Calculated properties

RPBE//rev-vdW-DF2 predicts that adsorbed NO on Co(0001) (remark: the same calculation in rev-vdW-DF2 missed its lab check) has an adsorption energy ΔE_ads (exothermic negative) of -1.91 eV and an E_form (ref. NH₃(g), H₂O(g), H₂(g)) of 2.18 eV.
ωB97M-V//r2SCAN+rVV10 with a CCSD(T) cluster correction predicts that the etch step (*Si)SiH2Cl + H2O(g) → *SiH + SiH2Cl(OH)(g) (H2O breaking the last Si-Si back bond) on Si(111) with one H on each top Si atom (1.15 nm² slab cell) (remark: not checked against measurements) has an adsorption energy before reaction (negative if bound) of -0.20 eV, a ΔEr from isolated reactants to desorbed products of -0.65 eV, a reaction energy before product desorption, relative to the separated reactants of -0.88 eV and a reaction energy of the product desorption step of 0.23 eV.
r2SCAN+rVV10 gives the reaction Si-H + H2 → Si-H + H2 of one molecule with one Si-H bond in Si₃₆N₂₂C₂₈H₅₄ model of a-SiCN:H at 39 at% H (single site chosen for low TS energy, bond length: 1.49 Å, attacked Si coordination: 1 H + 2 N + 1 C, leaving H coordination: 1 Si) (remark: this method missed its lab check on reaction energies; the glass is a bond-switching model; an exchange, so it measures only a rearrangement of the glass) a ΔG_rxn (25 °C, gas-phase byproduct, each gas at 1 bar) of 0.00 eV, a ΔG_rxn (400 °C, gas-phase byproduct, each gas at 1 bar) of 0.00 eV and a ΔG_rxn (900 °C, gas-phase byproduct, each gas at 1 bar) of 0.00 eV.
CCSD(T)//ωB97X-D3(BJ) gives the reaction WO₂I₂(g) → WO₂I(g) + I(g) (remark: not checked against measurements; some of this molecule's thresholds have a large triples correction) a bond dissociation energy D_0 of 3.19 eV.
rev-vdW-DF2//r2SCAN+rVV10 predicts that HfCl4 adsorbed on a full inhibitor layer of trimethoxy(phenyl)silane (bound by SiPh(OMe)3 + H* → SiC8H11O2* + CH4O; 2.1 per nm²), less one molecule per cell, on amorphous SiO2 with 4.1 OH per nm² (1.45 nm² cell) (remark: not checked against measurements; one patch of a glass that a learned potential made; the reference layer relaxed to a lower form; the slab has a lower form) has a non-dissociative adsorption energy (negative if bound) of -1.14 eV.
rev-vdW-DF2 predicts that SiH₂N(CH₃)₂(ads) → SiHN(CH₃)₂(ads) + H(ads) on Si-terminated Mo₃Si(110) (remark: not checked against measurements) has a ΔrE for separately adsorbed species of 0.35 eV.
RPBE + transition-state theory with r2SCAN vibrations gives ScSi [Cmcm] (0.2 at.% excess Sc) (remark: the same calculation in r2SCAN missed its lab check on diffusion in compounds; a lower path may exist) a local Arrhenius slope at 300 °C, as an activation energy, of the net-transport (not tracer) diffusivity of Si in the a direction of 3.02 eV, a log10 D_Si (cm²/s) at 100 °C, ∥ a, net transport, not tracer of -43.0, a log10 D_Si (cm²/s) at 300 °C, ∥ a, net transport, not tracer of -28.7 and a log10 D_Si (cm²/s) at 400 °C, ∥ a, net transport, not tracer of -24.8.
HSE06 + transition-state theory with a kT/h prefactor gives O-vacancy defect near the interface of an amorphous SiO₂ film on amorphous InGaZnO₄ (2.2 Å into the amorphous InGaZnO4 from interface 1, total charge 0, reaction: the O vacancy + H2 → 2 H on its cations) (remark: one path at one site in one model; may include a change elsewhere in the stack; not checked against measurements) a log10 kf (kf in s⁻¹, ZPE-corrected) at 125 °C of 5.0, a log10 kf (kf in s⁻¹, ZPE-corrected) at 400 °C of 8.4, a log10 of the reverse-reaction rate per second with zero-point vibrational energy correction, 125 °C of 4.0 and a log10 of the reverse-reaction rate per second with zero-point vibrational energy correction, 400 °C of 7.9.
ωB97X-D3(BJ) predicts that gaseous TiCp(OH)3⁺ (doublet, cation of: (cyclopentadienyl)trihydroxotitanium) has an energy of zero-point vibrations of 3.301 eV.
binary-encounter-Bethe (BEB) theory on Hartree-Fock orbitals with an ωB97M-V threshold predicts that gaseous COCl2 (name: carbonyl chloride) has a maximum total electron-impact ionization cross section of 8.35 Å².
GGA-PBEsol gives ilmenite-type BiScO3 (stress-free) (remark: not checked against measurements; the ilmenite-type cell's phonons weren't tested) a total energy with respect to the perovskite phase of 327.0 meV per formula unit.
BEEF-vdW on rev-vdW-DF2 geometries predicts that an ordered monolayer of the carboxylic acid C12H24O3 (R-COOH → RCOO* + H*, R = 11-hydroxyundecyl, H* on a surface anion) on bare (0001)-oriented α-Al₂O₃ substrate (surface density 2.56 molecules per nm², 1 in each cell) (remark: not checked against measurements) has a ΔE_rxn per molecule (vs uncoated surface + gas, negative if favourable) of -2.91 eV.
ωB97X-D3(BJ) predicts that gaseous InMe(OH)2⁺ (doublet, cation of: dihydroxo(methyl)indium) has a Hirshfeld charge q(In) of 0.96 e, a Hirshfeld (stockholder) charge of the coordinated methyl group of 0.08 e, a Hirshfeld charge per hydroxo ligand of -0.02 e, an In Hirshfeld spin population of -0.01, a CH3 spin population (Hirshfeld) of -0.01 and a Hirshfeld spin population per hydroxo ligand of 0.51.
HSE gives La,Nb-codoped polar orthorhombic HfO₂ (Pca2₁) with 3.12% La and 3.12% Nb on the cation sites (stress-free, one Hf₃₀LaNbO₆₄ SQS, monodomain, 1 = long axis, 3 = polarization direction with fluorite as the nonpolar reference) (remark: not checked against measurements) an e33 of -1.41 C/m2, an e31 of -2.23 C/m2, an e32 of -1.49 C/m2, an e15 of -0.35 C/m2 and an e24 of 0.58 C/m2.
r2SCAN+rVV10 gives the reaction RuO4 → RuO3* + O* at a full inhibitor layer of benzotriazole (bound by benzotriazole → C6H4N3* + ½ H2; 4.7 per nm²) on bare Cu(111) surface (in-plane cell area 1.48 nm²) (remark: not checked against measurements; the inhibitors move aside, over an unknown barrier) an E(adsorbed products) − E(separated reactants) of -2.10 eV.
r²SCAN predicts that the bcc Mo(110) / 4 atomic planes of hcp Ti(0001) / bcc W(110) junction (listed from the bottom up, matched at 15:14:15 surface cells, strained by up to 1.2%, close-packed rows parallel) (remark: this method missed its lab check; an idealized interface) has a work of adhesion (between the lower Mo and the Ti) of 4.77 J/m² and a work of adhesion between the Ti and the upper W of 5.09 J m⁻².